1. Li$_2$In$_2$SiSe$_6$ [Cc, No. 9], In-site Sm, site 4a at 0.34 0.07 0.01: r2SCAN+rVV10 with HSE06 band edges number of unpaired spins in the +1 charge state (4f electrons not counted) 1, number of unpaired spins in the 0 charge state (4f electrons not counted) 0.00
2. K$_2$AgSbS$_4$ [Pnn2, No. 34], Ag-site Sm, site 2a at 0 0 0.51: r2SCAN+rVV10 with HSE06 band edges (remark: further charges may be stable) number of unpaired spins in the +2 charge state (4f electrons not counted) 0.00, number of unpaired spins in the +1 charge state (4f electrons not counted) 1, number of unpaired spins in the 0 charge state (4f electrons not counted) 0.00
3. 4H-AlN [P63mc], Gd on Al's site, site 2a at 0 0 0: r2SCAN with HSE06 band edges number of unpaired spins in the +1 charge state (4f electrons not counted) 1, number of unpaired spins in the 0 charge state (4f electrons not counted) 0.00
4. strontium molybdate [P2$_{1}$/c, monoclinic], Ho-on-Sr substitution (Ho$_{\mathrm{Sr}}$): r2SCAN with HSE06 band edges number of unpaired spins in the +1 charge state (4f electrons not counted) 0.00, number of unpaired spins in the 0 charge state (4f electrons not counted) 1, number of unpaired spins in the -1 charge state (4f electrons not counted) 0.00
5. BaAgP3O9 [P212121], Tb on Ag's site: r2SCAN with HSE06 band edges (remark: further charges may be stable) number of unpaired spins in the +2 charge state (4f electrons not counted) 0.00, number of unpaired spins in the +1 charge state (4f electrons not counted) 1
6. sodium dysprosium selenide (NaDySe$_{2}$) [R-3m, rhombohedral], Zr-on-Dy substitution (Zr$_{\mathrm{Dy}}$): r2SCAN+rVV10 with HSE06 band edges (remark: further charges may be stable) number of unpaired spins in the +1 charge state (4f electrons not counted) 0.00, number of unpaired spins in the 0 charge state (4f electrons not counted) 1
7. cesium sodium telluride (CsNaTe) [P4/nmm, tetragonal], Tm-on-Na substitution (Tm$_{\mathrm{Na}}$): r2SCAN+rVV10 with HSE06 band edges (remark: further charges may be stable) number of unpaired spins in the +2 charge state (4f electrons not counted) 0.00, number of unpaired spins in the +1 charge state (4f electrons not counted) 1
8. rubidium dysprosium sulfide (RbDyS$_{2}$) [R-3m, rhombohedral], Dy interstitial (Dy$_{\mathrm{i}}$): r2SCAN+rVV10 with HSE06 band edges number of unpaired spins in the +3 charge state (4f electrons not counted) 0.00, number of unpaired spins in the +2 charge state (4f electrons not counted) 1, number of unpaired spins in the +1 charge state (4f electrons not counted) 2, number of unpaired spins in the 0 charge state (4f electrons not counted) 3
9. rubidium titanium bromide (RbTi$_{2}$Br$_{9}$) [P2/c, monoclinic], Tb-on-Rb substitution (Tb$_{\mathrm{Rb}}$): r2SCAN+rVV10 with HSE06 band edges (remark: further charges may be stable) number of unpaired spins in the +2 charge state (4f electrons not counted) 0.00, number of unpaired spins in the +1 charge state (4f electrons not counted) 1, number of unpaired spins in the 0 charge state (4f electrons not counted) 0.00
10. yttrium magnesium indium sulfide (YMgInS$_{4}$) [Imma, orthorhombic], Tb-on-Y substitution (Tb$_{\mathrm{Y}}$): r2SCAN with HSE06 band edges number of unpaired spins in the +1 charge state (4f electrons not counted) 1, number of unpaired spins in the 0 charge state (4f electrons not counted) 0.00
11. BaB2Se4 [Cc], Nd on Ba's site: r2SCAN+rVV10 with HSE06 band edges number of unpaired spins in the +1 charge state (4f electrons not counted) 0.00, number of unpaired spins in the 0 charge state (4f electrons not counted) 1, number of unpaired spins in the -1 charge state (4f electrons not counted) 0.00
12. Ba$_{3}$N$_{2}$Sb$_{2}$Sr$_{3}$ [P6$_{3}$/mmc, hexagonal], Pr-on-Sr substitution (Pr$_{\mathrm{Sr}}$): r2SCAN+rVV10 with HSE06 band edges number of unpaired spins in the +1 charge state (4f electrons not counted) 0.00, number of unpaired spins in the 0 charge state (4f electrons not counted) 1